Calculated properties

Task: estimate the r2SCAN result for Hf2Zn2Ga (#12).
Answer: states at Fermi level with spin-orbit coupling 0.37 per eV per atom

Task: estimate the r2SCAN result for Mg3Sc2TaN6 (#12).
Answer: states at Fermi level with spin-orbit coupling 0.29 per eV per atom and cohesive energy with spin-orbit coupling 5.56 eV/atom

Task: estimate the r2SCAN+rVV10 result for CuHg2GaTe4 (#121).
Answer: states at Fermi level with spin-orbit coupling 0.007 per eV per atom

Task: estimate the r2SCAN result for ReAl6 (#63).
Answer: states at Fermi level with spin-orbit coupling 0.20 per eV per atom

Q: What does r2SCAN give for Ra2CaRuO6 (#225)?
A: The states at Fermi level with spin-orbit coupling is 0.51 per eV per atom.

Q: What does r2SCAN give for TaPt9Cu2 (#123)?
A: The states at Fermi level with spin-orbit coupling is 0.96 per eV per atom and the cohesive energy with spin-orbit coupling is 5.48 eV/atom.

Task: estimate the r2SCAN result for WNiSi (#62).
Answer: states at Fermi level with spin-orbit coupling 0.23 per eV per atom and cohesive energy with spin-orbit coupling 5.95 eV/atom

Q: What does r2SCAN give for ordered Nb2W0.5Mo0.5 (#65)?
A: The states at Fermi level with spin-orbit coupling is 0.88 per eV per atom.